Simulation summary

Calculations on BGdO3 (P21/c, monoclinic) with r2SCAN meta-GGA yield a shear modulus of 50 GPa and a Young's modulus of 130 GPa. With r2SCAN meta-GGA, we obtain for CLu2O (R-3m, rhombohedral) a formation energy of -1.99 eV/atom. Calculations on MnNiSe2 (R3m, rhombohedral) with r2SCAN+rVV10 yield a largest atomic moment of 4.08 μB, a magnetisation of 0.43 T, a size of the spin polarisation at Fermi level of 62 % and a lead of parallel spins over the best other order of 10 meV per magnetic atom. Calculations on SmCuTeSe (P21/c) with GGA-PBE yield a density of 7.27 g/cm³.